When an O atom (of a hydroxyl; neighbours Ga at 2.10 Å (which has 6 O), In at 2.13 Å (6 O), In at 2.33 Å (5 O); H at 0.980 Å; 0.98 Å from the defect) at interstitial H (charge +1; as a hydroxyl; nearest metals Ga at 2.3 Å, In at 2.4 Å, Ga at 2.5 Å, In at 2.7 Å and Ga at 2.8 Å) in amorphous In-Ga oxide (In:Ga = 1:5) is calculated with LAK ΔSCF on r2SCAN geometries (remark: a learned potential made the glass; without the cell's charged background, about 0.2 eV higher per unit of positive charge), the oxygen 1s core-level binding energy minus its mean value in the film without defects is 1.39 eV. When an O atom (bonded to 3 Al at 1.71 to 1.86 Å; 5.0 Å from the defect's centre; 5.1 Å into the amorphous Al2O3 from the interface at the Ga face (0001) of Al0.25Ga0.75N) at an O vacancy (charge 0; 3.6 Å into the amorphous Al2O3 from the interface at the Ga face (0001) of Al0.25Ga0.75N) in a stack of Al₀.₂₅Ga₀.₇₅N(0001)–Al₂O₃ interface structure is calculated with PBEsol ΔSCF on HSE06 geometries (remark: atoms' shifts narrowly missed their lab check; one small model of the interface; the glass has partly ordered), the O 1s core-level shift with respect to the mean binding energy in the interior of a-Al₂O₃ without the defect is -0.43 eV, the initial-state part of ΔE_B(O 1s) w.r.t. the mean E_B of interior sites in amorphous Al₂O₃ with the defect absent is -0.67 eV and the O 1s CLS, screening part (ref. mean line inside defect-free a-Al₂O₃) is 0.24 eV. We ran LAK ΔSCF on r2SCAN geometries on an O atom (neighbours Ga at 2.00 Å (which has 5 O), In at 2.09 Å (5 O), In at 2.13 Å (6 O)) in amorphous InGaO_x (In/Ga = 1/1) (defect-free quenched configuration #7) (remark: not checked against measurements; a learned potential made the glass) and found that its oxygen 1s core-level binding energy minus its mean value in the film without defects is -0.45 eV. We ran PBEsol ΔSCF on r2SCAN geometries on the S_O-La_Hf associate in monoclinic HfO₂ (charge +1, on the O site with 3 Hf at 2.04 to 2.14 Å, atom: O with 2 Hf at 1.98 to 2.12 Å and 1 La at 2.24 Å, 2.2 Å from the defect) (remark: such values missed their lab check) and found that its ΔE_B(O 1s) relative to the same site in the perfect lattice is -0.20 eV and its O 1s binding energy minus its site-averaged value in the defect-free lattice is -0.43 eV.